Calculated properties

| Crystal | System | Functional | Net spin population on the first reactant's atoms |
|---|---|---|---|
| pre-reactive complex for gas-phase ligand exchange between MoH2Cl3 and AlH3 to form MoH3Cl2 and AlH2Cl | doublet | ωB97X-D3(BJ) | 0.99 |